Simulation summary

According to DFT (r2SCAN), Ga substituting for Zn in MgZnS2 (space group P-4m2) (1 in 8) has a total spin magnetic moment of the cell of 1 μ_B and a maximum spin magnetic moment on a single atom of 0.273 μ_B.
According to DFT (r2SCAN), the (100) surface of CoCu5Al (space group I4mm) (3.9 Å film) has a D(E) averaged from about 0.2 eV below to about 0.2 eV above EF of 0.458 states/eV per atom, a spin polarization P close to the Fermi level of -27.58 % and a maximum spin magnetic moment on a single atom of 2.074 μ_B.
At the r2SCAN+rVV10 level, the Ga(Zn) defect in Mg₃Sc₂Au₂Zn (space group No. 115) (1/4 substitution) shows a D(E) averaged from about 0.4 eV below to about 0.4 eV above EF of 0.428 states/eV per atom.
According to hybrid DFT (HSE06), Hg2Zn2STe3 (space group Cm) has a mean atomic volume of 29.7 A^3/atom.
According to DFT (r2SCAN), the Ge(S) defect in CuAu-type CuInS₂ (1/16 substitution) has an energy of substitution of 2.63 eV.
At the DFT (r2SCAN) level, the (101) surface of CaLa2Pt2 (space group P4/mbm) (14.4 Å film) shows a surface energy per unit area of 1.03 J m-2.
According to OFR2, MgHgSeTe (space group No. 25) has a calculated maximum gap around the Fermi energy of 0.588 eV and a calculated E_LUMO − E_HOMO of 0.588 eV.
According to SCAN, Hf substituting for Ti in TiWAl6 (space group C2/m) (1 in 6) (remark: doubtful: it includes the strain energy of another functional's geometry) has an energy of substitution of 0.26 eV.